Calculated properties

B2 IrAl (space group Pm-3m, no. 221) by r²SCAN -> phonon-limited resistivity at 300 K along the best direction in r2SCAN 3.28 μΩ cm, ratio of the highest to the lowest resistivity by direction in r2SCAN 1, phonon-limited resistivity at 77 K by Ziman's formula in r2SCAN 0.48 μΩ cm, rise of the phonon-limited resistivity with temperature at 300 K in r2SCAN 0.384 % per K, Drude lifetime of the electrons at 300 K in r2SCAN 78.6 fs, plasma energy in r2SCAN 4.36 eV